Simulation summary

ordered In0.75Ga0.25Se0.75S0.25 [R3m], +1.5% [1-100]/[0001] shear strain | HSE06+D3(BJ) | calculated bandgap energy: 1.25 eV